Relaxed structures from a DFT study of N on Te's site in BiSbTe3 (P2/m)

They can include metastable forms and reference structures, such as a clean host or a free molecule. Learned potentials proposed many of the starting structures, and made any amorphous part.

A periodic cell (Bi10NSb10Te29, charge +1), relaxed in DD-RSH-CAM with forces of up to 0.15 eV/Å left:
50
Lattice="-7.5259 8.6777 0.0044 5.0161 4.3389 10.3884 2.5098 8.6777 -10.3928" pbc="T T T"
Bi -2.371 12.997 -8.4
Sb 1.585 10.575 -7.541
Te -0.083 8.467 -6.616
Te 0.131 12.952 -6.55
Te -3.819 15.021 -6.615
N 3.131 10.018 -6.243
Te 2.657 9.134 -4.408
Te -1.262 6.489 -3.759
Te -1.219 10.883 -3.788
Te 2.503 13.138 -3.762
Te -1.159 15.163 -3.797
Te -5.142 12.962 -3.704
Bi -2.401 17.474 -2.388
Sb 1.32 10.946 -2.299
Sb -6.317 10.783 -2.066
Sb 1.122 6.337 -2.033
Bi -2.479 8.716 -1.988
Bi -2.533 12.984 -1.979
Bi 5.101 13.032 -1.993
Sb 1.302 15.213 -1.988
Te 0.073 4.506 -0.139
Te 0.052 12.915 -0.129
Te -0.041 17.366 -0.058
Te 3.766 6.498 0.046
Te -3.791 6.601 0.036
Te -7.466 8.652 0.029
Te -0.019 8.653 0.05
Te -3.765 10.826 0.007
Te 3.798 10.821 -0.035
Te 3.808 15.185 -0.015
Bi 2.638 4.533 1.889
Sb -1.311 10.816 1.925
Sb 6.245 10.804 1.888
Bi 2.453 12.994 1.925
Sb -1.23 6.598 1.973
Sb -1.179 15.219 2.033
Bi 2.487 8.766 2.061
Bi -5.473 8.914 2.678
Te 1.236 6.547 3.719
Te 5.133 8.636 3.673
Te -2.486 8.713 3.682
Te 1.191 10.883 3.744
Te -2.4 13.026 3.654
Te 1.257 15.184 3.717
Te 3.784 6.532 6.627
Te -3.566 10.978 6.58
Te -0.096 8.702 6.695
Te -0.068 13.031 6.697
Bi 2.392 8.708 8.379
Sb -1.21 10.912 8.517

A periodic cell (Bi10NSb10Te29, net moment 1 μB), relaxed in DD-RSH-CAM:
50
Lattice="-7.5259 8.6777 0.0044 5.0161 4.3389 10.3884 2.5098 8.6777 -10.3928" pbc="T T T"
Bi -2.406 13.018 -8.391
Sb 1.631 10.583 -7.644
Te -0.052 8.497 -6.603
Te 0.139 13.01 -6.57
Te -3.827 15.037 -6.605
N 3.182 10.031 -6.393
Te 2.65 9.161 -4.389
Te -1.254 6.495 -3.77
Te -1.208 10.86 -3.783
Te -1.173 15.163 -3.793
Te -5.129 12.977 -3.697
Te 2.479 13.098 -3.712
Bi -2.475 17.449 -2.381
Sb 1.328 10.826 -2.238
Sb 1.178 6.436 -2.072
Bi -2.484 8.702 -2.004
Sb -6.32 10.827 -2.011
Bi -2.512 12.978 -1.997
Bi 5.071 13.032 -1.988
Sb 1.307 15.197 -1.966
Te 0.091 4.543 -0.169
Te 0.027 12.966 -0.062
Te 3.762 6.5 0.024
Te -3.796 6.598 0.045
Te -7.48 8.659 0.038
Te -0.002 8.671 0.005
Te -3.765 10.818 0.009
Te 3.789 10.809 -0.029
Te 3.798 15.189 -0.018
Te -0.044 17.363 -0.016
Bi 2.615 4.519 1.856
Sb -1.296 10.818 1.947
Sb 6.256 10.78 1.946
Bi 2.493 12.999 1.937
Sb -1.256 6.572 2.027
Sb -1.157 15.177 1.972
Bi 2.479 8.749 2.053
Bi -5.452 8.923 2.578
Te -2.41 13.014 3.631
Te 1.229 6.524 3.723
Te 5.12 8.615 3.668
Te -2.473 8.71 3.705
Te 1.197 10.878 3.742
Te 1.251 15.174 3.708
Te -3.595 10.957 6.607
Te 3.781 6.534 6.655
Te -0.098 8.702 6.719
Te -0.097 13.028 6.725
Bi 2.413 8.733 8.394
Sb -1.225 10.906 8.518
